Computed values

When the reaction Ru(chd)(CO)3 → C9H7O3Ru* + H* (by C-H scission, on the surface's metal atoms; Ru(chd)(CO)3 = tricarbonyl(1,3-cyclohexadiene)ruthenium) at a full inhibitor layer of aniline (bound by aniline → C6H6N* + ½ H2; 4.5 per nm²), less one molecule per cell, on clean (100) surface of TiN (1.78 nm² cell, gas at 10 Pa) is calculated with transition-state theory on rev-vdW-DF2//r2SCAN+rVV10 (remark: not checked against measurements; assumes that the H is carried off; from a constrained structure, not a true saddle; other bonds change too; with estimated vibrations), the log10 of net reaction events per site per second at 150 °C, disregarding competing reactions is -25.1, the log10 of net reaction events per site per second at 250 °C, disregarding competing reactions is -20.7 and the log10 of net reaction events per site per second at 350 °C, disregarding competing reactions is -17.7.
We ran optB88-vdW//r2SCAN+rVV10 on the reaction Ru(C6H6)(chd·H)* + H2 → Ru(chd·H)(H2)* + C6H6 (with the co-reactant's H-H bond parted) on amorphous HfO2 with 6.7 OH per nm², carrying the product of O-H* + Ru(C6H6)(chd) → O-Ru(C6H6)(chd·H)* (1.19 nm² cell) (remark: not checked against measurements; a structure isn't fully relaxed; one patch of a glass that a learned potential made) and found that its ΔE, separated reactants → adsorbed products is -0.48 eV, its E(separated products) − E(separated reactants) is 0.41 eV and its desorption energy of the gaseous by-product is 0.89 eV.
When the reaction Co(C5H5)* + H2 → CoH(C5H5)* + H* (with that H on an atom that held the fragment) on methylated amorphous SiO2 (a model of SiOCH), with 2.8 Si-CH3 and 1.4 OH per nm², carrying the product of O-H* + CoCp2 → O-Co(C5H5)* + CpH (1.45 nm² cell) is calculated with r2SCAN+rVV10 (remark: not checked against measurements; one patch of a glass that a learned potential made; the precursor's own reaction is doubtful; the slab may have a lower form), the reaction energy to the adsorbed products relative to the separated reactants (annealed surface) is 0.25 eV.